DFT results

Q: What does HSE06 give for monoclinic RbKGeSeS2 (No. 12)?
A: The computed energy band gap is 2.98 eV.